{"formula": "TlSn₂Br₅", "sg": "Fmmm", "xc": "B1WC", "calculated largest eigenvalue gap in the neighborhood of the Fermi level [eV]": 3.161, "calculated highest occupied to lowest unoccupied eigenvalue gap [eV]": 3.161}
{"formula": "TaW₃S₅Se₃", "sg": "Cm", "case": "neutral S-site vacancy (site 5 of 5), 24-atom cell, from the pure elements", "xc": "PET-OMat-S (machine-learned potential)", "remark": "doubtful: it includes the strain energy of another functional's geometry", "defect formation energy [eV]": 3.24}